HSE06 + one-dimensional multiphonon theory gives a defect pair of a missing As atom and a N-on-As substitution (v$_\text{As}$–N$_\text{As}$) in zinc-blende gallium(III) arsenide [F$\bar{4}$3m] (spin state with total moment 0 μB for defect charge +1 and 1 μB for defect charge 0) (remark: one charge is never the lowest (negative U); from an extrapolated curve; such values missed their lab check badly, and real capture can be far faster) a direct multiphonon electron capture cross-section at 300 K, charge state +1 of 4.2e-13 cm², a direct multiphonon electron capture cross-section at 150 K, charge state +1 of 1e-12 cm², a direct multiphonon electron capture cross-section at 450 K, charge state +1 of 2.4e-13 cm², a C$_{n}$ (300 K, direct multiphonon capture, defect charge q = +1 before capture) of 2e-05 cm³/s and an activation energy of the electron capture cross-section near 300 K, charge state +1 of -0.03 eV.